Simulation summary

rev-vdW-DF2 run on atomic I adsorbed on Ru/Si-terminated CsCl-type RuSi(110) precovered with 2.1 tmm per nm², 0.97 nm² cell, tmm: trimethylenemethane (remark: this method missed its lab check on clean surfaces) finished: E_ads (negative if bound) = -2.80 eV, ΔE_ads relative to the clean surface (positive = weaker adsorption) = -0.07 eV
RPBE-D3//r2SCAN+rVV10 run on EtOH adsorbed on amorphous Si3N4 with 4.3 F and 4.3 NH per nm², adsorbed without dissociation, 0.86/nm² (remark: not checked against measurements; one small patch, and a learned potential made the glass; the surface is metastable, as it has a lower form) finished: adsorption energy E_ads (negative = exothermic) = -0.60 eV
vdW-DF2 run on C₅H₅N on bare Ru(10-10), adsorbed without dissociation, 1.09/nm² (remark: the same calculation in r2SCAN+rVV10 missed its lab check) finished: adsorption energy E_ads (negative = exothermic) = -0.85 eV
rev-vdW-DF2 run on BH3 adsorbed on Mo(321) precovered with 7.2 Cl per nm², 1.11 nm² cell (remark: this method missed its lab check on clean surfaces; the layer rearranges into a higher form than its reference, and a lower one may exist) finished: E_ads (negative if bound) = -2.35 eV, ΔE_ads relative to the clean surface (positive = weaker adsorption) = 0.53 eV
rev-vdW-DF2//r2SCAN+rVV10 run on Ru(EtCp)2 adsorbed on hydroxylated hexagonal La2O3(0001), with 10.0 OH per nm², coverage 0.83 per nm², intact (remark: not checked against measurements; one of several forms of this termination; the surface is metastable, as it has a lower form) finished: adsorption energy E_ads (negative = exothermic) = -0.80 eV
RPBE//rev-vdW-DF2 run on SiH3Cl adsorbed on Si-terminated CoSi2(111) precovered with 1.3 iPr-amd per nm², 1.49 nm² cell, iPr-amd: N,N'-diisopropylacetamidinate (remark: the same calculation in rev-vdW-DF2 missed its lab check on clean surfaces) finished: E_ads (negative if bound) = 0.43 eV
r2SCAN+rVV10 run on acetylacetone (enol) adsorbed on bare tetragonal SrTiO3(001), TiO2-ended, coverage 0.83 per nm², intact (remark: the real surface's reconstruction is left out; at best metastable, as a reacted form is lower in r2SCAN+rVV10) finished: adsorption energy E_ads (negative = exothermic) = -1.56 eV
r2SCAN+rVV10//rev-vdW-DF2 run on Al(CH3)3* on hfac-precovered Rh(111) (1.3 hfac/nm²), 1.57 nm² cell, hfac: hexafluoroacetylacetonate (remark: the same calculation in rev-vdW-DF2 missed its lab check on clean surfaces; an adsorbed state may be short-lived; the slab's lower magnetic state isn't used) finished: E_ads (negative if bound) = -2.80 eV
RPBE-D3//r2SCAN+rVV10 run on Si2H6 adsorbed on chlorinated monoclinic HfO2(-111), with 2.3 terminal Cl and 6.9 bridging Cl per nm², coverage 0.76 per nm², intact (remark: not checked against measurements) finished: adsorption energy E_ads (negative = exothermic) = -0.31 eV
HSE06-D3//r2SCAN+rVV10 run on CO/GaAs(110)-(OH,H) with one OH on every top Ga and one H on every top As, adsorbed without dissociation, 0.74/nm² (remark: not checked against measurements; the surface is metastable, as it has a lower form; at best metastable, as a reacted form is lower in r2SCAN+rVV10) finished: adsorption energy E_ads (negative = exothermic) = -0.21 eV
RPBE//rev-vdW-DF2 run on AlH2(CH3) on Al-terminated Ni2Al3(10-11) (remark: the same calculation in rev-vdW-DF2 missed its lab check) finished: E_ads (negative if bound) = -1.92 eV, reaction energy of formation from solid aluminum, gaseous CH4 and gaseous H2 = -0.37 eV
r2SCAN+rVV10//rev-vdW-DF2 run on PH3 on the (001) face of Al/Cu-terminated η2-CuAl in the b < c < a setting (remark: the same calculation in rev-vdW-DF2 missed its lab check) finished: E_ads (negative if bound) = -0.75 eV
RPBE-D3//r2SCAN+rVV10 run on AsH3 on the bare In2O3(111) surface, bixbyite structure, adsorbed without dissociation, 0.56/nm² (remark: not checked against measurements; at best metastable, as a reacted form is lower in r2SCAN+rVV10) finished: adsorption energy E_ads (negative = exothermic) = -0.49 eV
RPBE//rev-vdW-DF2 run on SiH2I2 adsorbed on Ni-terminated δ-Ni2Si(100) (axes b < a < c) precovered with 5.7 CO per nm², cell cross-section 1.05 nm^2 (remark: the same calculation in rev-vdW-DF2 missed its lab check on clean surfaces; the layer rearranges into a higher form than its reference, and a lower one may exist; it may split as it lands) finished: E_ads (negative if bound) = -0.08 eV
RPBE//rev-vdW-DF2 run on HF adsorbed on Si-terminated IrSi(011) (axes b < a < c) carrying 10.2 preadsorbed F per nm², cell cross-section 1.57 nm^2 (remark: the same calculation in rev-vdW-DF2 missed its lab check on clean surfaces; the surface itself rearranges; the layer rearranges into a lower form than its reference; an adsorbed state may be short-lived; the layer has a lower arrangement that the search missed; the search may have missed a lower arrangement of the layer; may include a further rebuilding of the surface) finished: E_ads (negative if bound) = 0.09 eV, ΔE_ads relative to the clean surface (positive = weaker adsorption) = 0.22 eV
optB88-vdW//rev-vdW-DF2 run on I* on Si-terminated Mo3Si(110) with Cl preadsorbed at a coverage of 8.9 nm⁻², cell cross-section 1.35 nm^2 (remark: the same calculation in rev-vdW-DF2 missed its lab check on clean surfaces; the layer rearranges into a higher form than its reference, and a lower one may exist) finished: E_ads (negative if bound) = -1.05 eV, ΔE_ads relative to the clean surface (positive = weaker adsorption) = 1.50 eV
RPBE//rev-vdW-DF2 run on MoF5 adsorbed on Si-terminated tetragonal MoSi2(112) precovered with 14.5 F per nm², 1.24 nm² cell (remark: the same calculation in rev-vdW-DF2 missed its lab check on clean surfaces; the surface itself rearranges; the layer rearranges into a lower form than its reference; an adsorbed state may be short-lived; it may split as it lands; the layer has a lower arrangement that the search missed; may include a further rebuilding of the surface) finished: E_ads (negative if bound) = 0.09 eV
optB88-vdW//rev-vdW-DF2 run on atomic Cl adsorbed on Al/Co-terminated CoAl(110) precovered with 17.6 Co per nm², 0.91 nm² cell (remark: the same calculation in rev-vdW-DF2 missed its lab check on clean surfaces) finished: E_ads (negative if bound) = -4.01 eV, ΔE_ads relative to the clean surface (positive = weaker adsorption) = -0.26 eV
HSE06-D3//r2SCAN+rVV10 run on N2H4 on GaN(0001) with 75% of top Ga sites capped by NH2 and 25% by NH3, adsorbed without dissociation, 0.95/nm² (remark: not checked against measurements; the slab has an unscreened polarization field) finished: adsorption energy E_ads (negative = exothermic) = -0.37 eV
RPBE//rev-vdW-DF2 run on adsorbed SiH2I2 on the Si-terminated tetragonal-phase WSi2(112) slab with a preadsorbed N(CH3)2 coverage of 4.0 nm⁻², cell cross-section 1.24 nm^2 (remark: the same calculation in rev-vdW-DF2 missed its lab check on clean surfaces) finished: E_ads (negative if bound) = 0.25 eV, ΔE_ads relative to the clean surface (positive = weaker adsorption) = 0.06 eV
vdW-DF2 run on CH4/Ni(100), clean surface, adsorbed without dissociation, 1.04/nm² (remark: the same calculation in r2SCAN+rVV10 missed its lab check) finished: adsorption energy E_ads (negative = exothermic) = -0.13 eV
r2SCAN+rVV10//rev-vdW-DF2 run on HCl adsorbed on Al-terminated Al3Ta(110) precovered with 8.6 Cl per nm², 1.4 nm² cell (remark: the same calculation in rev-vdW-DF2 missed its lab check on clean surfaces; the surface itself rearranges; the layer has a lower arrangement that the search missed; may include a further rebuilding of the surface) finished: E_ads (negative if bound) = -0.29 eV, ΔE_ads relative to the clean surface (positive = weaker adsorption) = -0.02 eV
optB88-vdW//rev-vdW-DF2 run on H2 on Al-terminated NiAl(100) (remark: the same calculation in rev-vdW-DF2 missed its lab check) finished: E_ads (negative if bound) = -0.05 eV
rev-vdW-DF2 run on IPA adsorbed on bare Pd(111), adsorbed without dissociation, 0.95/nm² (remark: the same calculation in r2SCAN+rVV10 missed its lab check) finished: adsorption energy E_ads (negative = exothermic) = -0.74 eV
rev-vdW-DF2//r2SCAN+rVV10 run on Cr(CO)6 adsorbed on bare monoclinic ZrO2(-111), coverage 0.75 per nm², intact (remark: not checked against measurements) finished: adsorption energy E_ads (negative = exothermic) = -1.06 eV
optB88-vdW//rev-vdW-DF2 run on H2 adsorbed on the CH3-precovered Al-terminated RuAl(100) surface (7.4 CH3/nm²), cell cross-section 1.07 nm^2 (remark: the same calculation in rev-vdW-DF2 missed its lab check on clean surfaces; a stray imaginary mode, so a lower structure may lie near) finished: E_ads (negative if bound) = -0.07 eV, ΔE_ads relative to the clean surface (positive = weaker adsorption) = -0.01 eV